PET-MAD-S 1.6 (machine-learned potential) gives a neutral Ir vacancy in IrTe2 (P-3m1) (27-atom cell, Ir-rich) (remark: doubtful: it includes the strain energy of another functional's geometry) a formation energy of 1.7 eV.

vdW-DF-cx gives a neutral gallium-on-arsenic antisite defect (site 3 of 4) in GaB5As6 (Pmm2, #25) (24-atom cell, from the pure elements) (remark: doubtful: it includes the strain energy of another functional's geometry) a formation energy of 2.0 eV.

DFT (r2SCAN) predicts that a neutral native tin interstitial in SnCdTe2 (R-3m, #166) (28-atom cell, from the pure elements) (remark: doubtful: it includes the strain energy of another functional's geometry) has a formation energy of 2.5 eV.

DFT (PBEsol) gives a neutral silicon vacancy (site 5 of 8) in HfTiTa2Si8 (Pm, #6) (24-atom cell, from the pure elements) (remark: doubtful: it includes the strain energy of another functional's geometry) a formation energy of 0.1 eV.

DFT (PBEsol) predicts that a neutral niobium vacancy (next to 3 C and 3 N) in Nb2WCN2 (P3m1, #156) (24-atom cell, from the pure elements) has a formation energy of 4.5 eV.

MACE-MPA-0+D3(BJ) (machine-learned potential) predicts that a neutral nitrogen vacancy (next to 3 Sc and 3 Y) in YScAlN3 (P3m1, #156) (24-atom cell, from the pure elements) has a formation energy of 3.8 eV.

DFT (r2SCAN) predicts that a neutral nitrogen vacancy in willemite-II Si3N4 (I-43d, #220) (28-atom cell, N-rich) has a formation energy of 6.0 eV.

PW91 predicts that a neutral native selenium interstitial in Cd3Hg3Se5Te (P3m1, #156) (36-atom cell, from the pure elements) (remark: doubtful: it includes the strain energy of another functional's geometry) has a formation energy of 1.2 eV.